Computed values

Formula, Symmetry, System, Theory, Result
MoCo, Pmma, -, PBEsol, "near-Fermi-level density of states (DOS, window half-width ≈ 0.4 eV) 0.984 states/eV per atom"
ordered Mg0.125Cd0.875S0.125Se0.875, #156, "(0001) plane strained biaxially by -1.5%, remaining dimensions unchanged", HSE06, theoretical smallest valence-to-conduction band gap at the same k-point 1.714 eV; strain-induced change in total energy 4.763 meV/atom; mean in-plane stress (negative in compression) -1.853 GPa